Calculated properties

formula & symmetry & system & functional & remark & magnetic moment [μB/atom] \\
\hline
VK$_2$Br$_6$ & Fm$\bar{3}$m & (111) surface plane, 17.6 Å thick & r2SCAN+D3(BJ)-ATM & - & 0.11 \\
Ba2RhNi & R3m & (11-20) surface, 8.5 Å film & r2SCAN+rVV10 & - & 0.32 \\
NdCoSi3 & I4mm & - & v2-sregTM & - & 0.66 \\
WV2O6 & P42/mnm & (001) surface, 4.3 Å film & DFT-PBEsol & - & 0.43 \\
L21 AlCo$_2$Mn & - & (110) surface plane, 8.0 Å thick & BEEF-vdW & - & 1.09 \\
oP10-CrB$_4$ & - & (001) surface plane, 7.1 Å thick & BEEF-vdW & - & 0.11 \\
orthorhombic CrEuO$_3$ & - & - & DFT-PBEsol & not the ground state & 1.80 \\
MoSn2O6 & P42/mnm & (001) surface, 14.6 Å film & DFT-r2SCAN & - & 0.07 \\
NpNaCO$_5$ & Pmn2$_1$ & - & TASK & - & 0.25 \\
Co$_7$Nb$_2$ & - & (001) slab, approximately 12 Å thick, with Ru on the outermost Co sites & DFT-HSE06 & - & 0.89 \\
Au$_2$Ni & - & (001) slab, approximately 13 Å thick, with Ag on the outermost Au sites & BEEF-vdW & - & 0.08 \\
Ni$_2$Fe & I4/mmm & (110) surface plane, 7.0 Å thick & r2SCAN+rVV10 & - & 1.47 \\
GaFe$_5$Ti$_4$ & P4/mmm & (101) surface plane, 11.4 Å thick & DFT-PBEsol & - & 0.24 \\
Sn$_2$Ir$_2$Ce & P4/nmm & (100) surface plane, 8.8 Å thick & TASK & - & 0.04 \\
RhTiSi & - & (100) slab, approximately 12 Å thick, with Nb on the outermost Ti sites & DFT-r2SCAN & - & 0.09 \\
Co$_2$Fe$_7$Mn$_5$Ge$_2$ & Pm & - & DFT-PBEsol & - & 1.86 \\